{"compound": "cubic Cu3Ti", "space_group": "Fm-3m", "method": "DFT-PBEsol", "Poisson's ratio (Hill average)": 0.372}